## rhombohedral Ta₃P₆TeO₂₄ [R3]
DFT (r2SCAN) results
electron effective mass in the ab plane: 4.6 m0
conduction-band effective mass along c: 5.5 m0